DFT results

Within r²SCAN, SrMg2Au (space group Cmcm) is found to have a stiffness matrix element C11 of 63.1 GPa, a stiffness matrix element C12 of 28.0 GPa, a stiffness matrix element C13 of 36.1 GPa, a stiffness matrix element C22 of 50.1 GPa, a stiffness matrix element C23 of 20.9 GPa and a stiffness matrix element C33 of 70.5 GPa.

Within r²SCAN, Rh5ZnB2 (space group Immm) is found to have a plasma energy of 5.01 eV, an RMS Fermi velocity of 4.17 ×10⁵ m/s, an electrical resistivity times electron MFP of 8.69 ×10⁻¹⁶ Ω m², a lowest free-carrier plasma energy of 3.78 eV, a max. plasma freq. of 6.18 eV and a best-axis ρλ of 5.68 ×10⁻¹⁶ Ω m².

Within r²SCAN, ThTcAl (space group #62) is found to have a 450 nm reflectance of 58 %, a 550 nm reflectance of 55 %, a 633 nm reflectance of 54 % and a 650 nm reflectance of 54 %.

Within r²SCAN+U, Ra2GdCu2CoO7 (space group #47) is found to have a total magnetic moment per atom of 0.0 Bohr magnetons per atom.

BaSb2B4O12 (space group #15) was studied in r²SCAN, where its K/G equals 1.78, its longitudinal speed of sound equals 5.76 km s⁻¹, its transverse elastic wave velocity v_t equals 3.27 km s⁻¹, its mean sound speed equals 3.63 km s⁻¹, its Debye temperature equals 475 K and its lower limit of lattice thermal conductivity equals 1.3 W/(m K).

Zr3Pd4Zn4 (space group #71) was studied in r²SCAN, where its unscreened Drude plasma energy equals 4.21 eV, its minimum unscreened plasma energy over polarizations equals 2.63 eV, its lowest plasmon energy equals 12.65 eV, its plasmonic figure of merit −ε′/ε″ at 633 nm equals 0.40, its α_s (opaque sample) equals 36 % and its daylight transmittance of a 10 nm film equals 26 %.

ScMgZr (space group #129) was studied in r²SCAN, where its E_f equals 0.0 eV per atom.

CaLa2Te4 (space group #122) was studied in r²SCAN+rVV10, where its mean energy of the filled tellurium 5p states measured from the valence band edge equals -1.99 eV.